With rev-vdW-DF2, we obtain for an adlayer of atomic F on Cu(111) (0.9 nm² cell) a work function Φ at 1.1 nm⁻² of 5.22 eV, a Bader net charge per adsorbed species (mean) at 1.1/nm² of -0.69 e, a work function Φ at 4.4 nm⁻² of 5.89 eV, a Bader net charge per adsorbed species (mean) at 4.4/nm² of -0.68 e, a work function Φ at 6.7 nm⁻² of 6.41 eV and a Bader net charge per adsorbed species (mean) at 6.7/nm² of -0.66 e.

Calculations on an unsupported 1.82-nm-thick nanosheet with (111) faces, made of cubic Mo (space group No. 229) (20 monolayers) with PBEsol on rescaled r2SCAN geometries (remark: this method missed its lab check on elements' work functions) yield a workfunction ϕ of 4.03 eV.

With RPBE//r2SCAN+rVV10, we obtain for initially bare Ru(0001), after adsorbing 11.9 O per nm² (0.76 nm² cell) (remark: r2SCAN+rVV10 missed its lab check on level shifts) an electronic work function of 5.95 eV and a ΔΦ relative to the unmodified surface of 1.15 eV.

Calculations on surface-bound CH3 on the mixed Co/Si-terminated (110) plane of CoSi2 (surface cell area 1.21 nm²) with rev-vdW-DF2 (remark: the surface itself rearranges; at best metastable in rev-vdW-DF2; a forced packing, past saturation) yield a work function Φ at 14.0 nm⁻² of 3.68 eV and a Bader net charge per adsorbed species (mean) at 14.0/nm² of -0.58 e.

With rev-vdW-DF2, we obtain for an adlayer of hfac on Ir(211) (1.82 nm² cell, hfac: hexafluoroacetylacetonate) a work function Φ at 0.5 nm⁻² of 5.68 eV, a Bader net charge per adsorbed species (mean) at 0.5/nm² of -0.77 e, a work function Φ at 1.1 nm⁻² of 5.82 eV, a Bader net charge per adsorbed species (mean) at 1.1/nm² of -0.76 e, a work function Φ at 1.6 nm⁻² of 5.92 eV and a Bader net charge per adsorbed species (mean) at 1.6/nm² of -0.72 e.

With rev-vdW-DF2, we obtain for an adlayer of atomic Ti on Si-terminated C54-TiSi2(111) (1.36 nm² cell) (remark: lies above a mixture of thinner and denser layers in rev-vdW-DF2; the program warned about an electronic state) a work function Φ at 4.4 nm⁻² of 3.59 eV and a Bader net charge per adsorbed species (mean) at 4.4/nm² of 0.93 e.